{"formula": "orthorhombic Ir1 Si1 Y2", "sg": "Amm2, No. 38", "xc": "HISS", "density of states within about 0.2 eV of the Fermi level [states/eV per atom]": 0.438, "mean Fermi velocity [10⁵ m/s]": 4.085}
{"formula": "Sr2MgAl", "sg": "P4mm", "xc": "HSE06 hybrid DFT", "remark": "doubtful", "density of states within about 0.2 eV of the Fermi level [states/eV per atom]": 0.616}
{"formula": "Z-phase TaCrN", "xc": "DFT-LDA", "density of states within about 0.2 eV of the Fermi level [states/eV per atom]": 0.354}
{"formula": "cubic Ag6 Ir1 Sc1", "sg": "Fm-3m, No. 225", "xc": "r2SCAN meta-GGA", "remark": "doubtful", "density of states within about 0.2 eV of the Fermi level [states/eV per atom]": 0.480}
{"formula": "monoclinic ordered Ga0.5Al1.5NAs", "sg": "Cm, No. 8", "xc": "DFT-LDA", "density of states within about 0.2 eV of the Fermi level [states/eV per atom]": 0.047}
{"formula": "VZrCN", "sg": "I41md", "case": "on the lattice of VNbCN", "xc": "HSE06 hybrid DFT", "density of states within about 0.2 eV of the Fermi level [states/eV per atom]": 0.398}
{"formula": "ZrNi2Si2", "sg": "I4/mmm", "xc": "DFT-LDA", "density of states within about 0.2 eV of the Fermi level [states/eV per atom]": 0.562}
{"formula": "trigonal O1 Sn2 Zr6", "sg": "P-3m1, No. 164", "xc": "DFT-LDA", "density of states within about 0.2 eV of the Fermi level [states/eV per atom]": 0.912}
{"formula": "tetragonal Ge2 Nb1 W2 Zr1", "sg": "P4mm, No. 99", "case": "at the lattice parameters of ZrNbV2Ge2", "xc": "r2SCAN meta-GGA", "density of states within about 0.2 eV of the Fermi level [states/eV per atom]": 0.461, "Drude plasma energy (mean over directions) [eV]": 4.671, "Drude plasma energy (in the basal plane) [eV]": 5.192, "Drude plasma energy (along c) [eV]": 3.397, "resistivity times mean free path, ρλ (mean over directions) [10⁻¹⁶ Ω m²]": 13.00, "resistivity times mean free path, ρλ (in the basal plane) [10⁻¹⁶ Ω m²]": 10.96}
{"formula": "monoclinic Pd5 Sn1", "sg": "C2/m, No. 12", "case": "(010) in-plane biaxial strain of +3%, no out-of-plane cell relaxation", "xc": "AM05", "density of states within about 0.2 eV of the Fermi level [states/eV per atom]": 0.805}
{"formula": "orthorhombic Co3 Cu1 Ti4", "sg": "Pmmm, No. 47", "case": "[100], [010] shear strain component = +4.5%", "xc": "vdW-DF2", "density of states within about 0.2 eV of the Fermi level [states/eV per atom]": 1.008, "spin polarisation near the Fermi level [%]": 33.84, "largest spin moment on one atom [μB]": 0.818}
{"formula": "rock-salt HfN", "case": "under uniaxial strain of +1.2% in the [111] direction", "xc": "HSE06 hybrid DFT", "density of states within about 0.2 eV of the Fermi level [states/eV per atom]": 0.263, "mean Fermi velocity [10⁵ m/s]": 12.29, "energy relative to the unstrained cell [meV/atom]": 1.287, "uniaxial stress, positive in tension [GPa]": 3.389}
{"formula": "hexagonal Ba1 Cu1 Ni1 Si1", "sg": "P6_3mc, No. 186", "xc": "r2SCAN meta-GGA", "density of states within about 0.2 eV of the Fermi level [states/eV per atom]": 0.502}
{"formula": "MgYAlPb2", "sg": "P3m1", "xc": "N12", "density of states within about 0.2 eV of the Fermi level [states/eV per atom]": 0.253}
{"formula": "Heusler MnFe2Si", "xc": "DFT-LDA", "density of states within about 0.2 eV of the Fermi level [states/eV per atom]": 1.010, "mean Fermi velocity [10⁵ m/s]": 1.362, "spin polarisation near the Fermi level [%]": 96.29, "largest spin moment on one atom [μB]": 2.287}
{"formula": "tetragonal Cu1 Ir2 Ti1", "sg": "I4/mmm, No. 139", "xc": "HSE06 hybrid DFT", "density of states within about 0.2 eV of the Fermi level [states/eV per atom]": 0.583, "mean Fermi velocity [10⁵ m/s]": 4.846}